Simulation summary

## InLiCs2I6 (P4/mmm)
DFT (PBEsol) results
remark: doubtful
density of states within about 0.2 eV of the Fermi level: 0.153 states/eV per atom

## Nb2TaCaO6 (Amm2)
MS2 results
remark: doubtful
density of states within about 0.2 eV of the Fermi level: 0.289 states/eV per atom